Simulation summary

compound, system, method, remark, stable charge with the Fermi level at the VBM of orthorhombic Hf0.5Zr0.5O2 [e], stable charge with the Fermi level at the CBM of orthorhombic Hf0.5Zr0.5O2 [e]
near-interface V_O–F defect in the o-Hf0.5Zr0.5O2(100)/a-SiO2 stack, "within non-crystalline SiO2, 1.9 Å from interface no. 1", TASK, one site in one model; shallow levels aren't counted, 1, -1